Simulation summary

tetragonal lanthanum vanadate [No. 125], at 1.5 GPa by DFT-r2SCAN => enthalpy relative to the I41/amd structure 52.18 meV/atom